First-principles data

reaction Rh(CH2CHCH2)(CO)2(g) + 5/2 chd(g) → Rh(s) + 5/2 C6H6(g) + CH3CHCH2(g) + 2 CO(g) + 2 H2(g), chd: 1,3-cyclohexadiene by ωB97M(2) with measured sublimation enthalpies (remark: the same calculation in ωB97M-V missed its lab check) → ΔrH(298 K) -0.46 eV
Al-doped rutile TiO2 with 2 Al replacing Ti and 1 O vacancy per 8 formula units, lowest arrangement found, (101) film clamped to the lattice of MoO2, space group P1, the ideal rutile cell's axes, single domain at 0 K and fixed strain by r2SCAN+rVV10 with PBEsol's Born charges and ε∞ (remark: this method missed its lab check; the cell is polar, so this may be a frozen ferroelectric's response; undoped rutile TiO2 comes out much too soft) → average total (electronic + ionic) dielectric constant 60.4, static relative permittivity along the film normal 66.8, εa(0) 35.9, static dielectric constant along b 41.8, static εr along c 103
OH-terminated m-HfO2(-111) (terminal OH: 2.3 nm⁻², bridging OH: 2.3 nm⁻²), N atom (bonded to 3 C, and to Hf of the surface) of intact adsorbed NMe3, coverage 0.76 per nm² by r2SCAN ΔSCF on r2SCAN+rVV10 geometries (remark: its lab check passed, but had no case like this) → N 1s XPS peak position on a binding-energy scale zeroed at the adsorbate-free surface's vacuum level and calibrated with one measured line 404.82 eV
rutile-phase TiO2 containing 2 Mg and 4 Ta in place of Ti atoms per 12 formula units, lowest arrangement found, stress-free, space group Cmmm, the ideal rutile cell's axes a ≤ b by PBEsol on r2SCAN+rVV10 geometries (remark: this method missed its lab check) → clamped-ion permittivity ε∞,a 6.10, ε^∞_bb 6.10, ε^∞_cc 6.69
the aqueous equilibrium [Ni(H2O)6]²⁺ + F⁻ ⇌ [NiF(H2O)5]⁺ + H2O by r2SCAN-D4/SMD//B3LYP-D4 with no outer waters (remark: the same calculation in ωB97M-V/SMD missed its lab check; the method's mean absolute error on like measurements is 8.8 log units) → log10 of the complex formation constant at 25 °C 14.1
gas-phase reaction SiCpMe3 → SiMe3 + Cp by a collision-limit estimate on PBE0-D3(BJ) (remark: not checked against measurements) → log10(k∞,max/s⁻¹) at 200 °C -14.1, log10(k∞,max/s⁻¹) at 300 °C -8.3, log10(k∞,max/s⁻¹) at 400 °C -4.1
GaAs [F-43m], Si on Ga's site at the coherent twin boundary on (111), a rotation twin, charge +1, relative to its site in the bulk on the polar fault's lower-energy side by HSE06 on r2SCAN geometries (VASP) (remark: not checked against measurements; uncertain by about 0.005 eV from the potential step across the fault) → segregation energy E_seg (negative if favourable) in locally hexagonal stacking, 1.2 Å from the fault centre on the anion-face side 0.006 eV, segregation energy in a cubic-stacked layer 2.0 Å from the fault centre towards the cation face -0.016 eV
Cu2O(100) with 5.6 bridging OH/nm² (model of native copper oxide), inhibitor layer of ethanol (bound by EtOH + OH* → C2H5O* + H2O), 1.43 nm² cell by HSE06-D3(BJ)//r2SCAN+rVV10 (remark: r2SCAN+rVV10 missed its lab check on layers' densities and losses) → saturation packing density, limited by available sites or by a loss of over 0.5 eV in energy gain relative to the first molecule 5.6 molecules per nm²